Calculated properties

When tetragonal ScSrSb (space group I4/mmm, #139) is calculated with r2SCAN+rVV10, the shear elastic modulus is 30.4 GPa, the tensile modulus is 75.4 GPa, the Poisson ratio is 0.24, the ρ_calc is 4.69 g/cm^3, the bulk modulus B is 48.4 GPa and the universal anisotropic index is 0.28. We ran r2SCAN on trigonal Al₆Ta₁₀B (space group P-31m, #162) and found that its ħω_p (intraband, unscreened) is 2.82 eV, its smallest principal Drude plasma energy ħω_p is 2.17 eV, its lowest plasmon frequency is 19.92 eV, its total solar absorptance of an opaque surface is 44 %, its T_vis of a 10 nm film is 20 % and its spectral width of the indefinite-permittivity range is 0.00 eV. When monoclinic C₆H₄Ag₂N₄ (space group P2₁/c, #14) is calculated with r2SCAN+rVV10, the CBM effective mass is 1.70 m_e. When orthorhombic CdCaSrAsP (space group Cmc2₁, #36) is calculated with r2SCAN+rVV10, the energy above the convex hull is 1 meV/atom, the energy of cohesion is 3.56 eV/atom and the ρ_calc is 4.53 g/cm^3. We ran r2SCAN+rVV10 on AgSn2Bi (space group P4/mmm) and found that its density of states at the Fermi level with spin-orbit coupling is 0.56 per eV per atom. When triclinic Li₂NaICl₆ (space group P1, #1) is calculated with r2SCAN + spin-orbit coupling, the VB spin splitting is 5 meV, the VB spin-splitting coefficient α is 0.07 eV Å and the CB spin splitting is 28 meV. When cubic RhSm (space group Pm-3m, #221) is calculated with r2SCAN, the K0 is 110 GPa. We ran r2SCAN on TaMn4Pt (space group F-43m) and found that its logarithmic derivative of the magnetic moment with respect to volume is 1.94 and its bulk modulus B is 118 GPa. We ran HSE06 on hexagonal ZrAl₂Y₂Ba₅O₁₃ (space group P6₃/mmc, #194) and found that its computed energy band gap is 3.94 eV. When triclinic C₁₁H₁₇ClPd (space group P-1, #2) is calculated with r2SCAN+rVV10, the Vzz at the Cl nucleus is 8.04 ×10²¹ V/m², the EFG asymmetry parameter η at the Cl site is 0.99, the absolute value of the nuclear quadrupole coupling constant of chlorine is 15.9 MHz and the highest-frequency Cl NQR line is 9.15 MHz. When BaAlF5 (space group P21/c) is calculated with r2SCAN, the electron effective mass m* along a direction tilted 22° from the reciprocal axis a* is 0.50 m_e, the me* (2° from [10−1]) is 0.55 m_e and the me* along b is 0.59 m_e. When tetragonal Rh₄NiW₃ (space group I4/mmm, #139) is calculated with r2SCAN, the DOS at EF is 0.65 per eV per atom. We ran HSE06 on orthorhombic SnGa₂Se₄ (space group Cccm, #66) and found that its computed Eg^dir is 2.11 eV, its computed band gap in the presence of spin-orbit coupling is 1.99 eV and its computed lowest direct bandgap including spin-orbit interaction is 2.07 eV. When trigonal Na₂UP₂O₈ (space group P-3, #147) is calculated with r2SCAN+U, the 2p orbital population per O atom (occupied states) is 5.0 and the barycentre of the filled part of the O 2p band referenced to the valence band edge Ev is -4.05 eV. We ran HSE06 on orthorhombic PuCdRbTe₃ (space group Cmcm, #63) and found that its computed Eg^dir is 2.03 eV. When trigonal Pa₂SrS₆ (space group P-31m, #162) is calculated with r2SCAN+rVV10, the average volume per atom is 28.4 Å3/atom.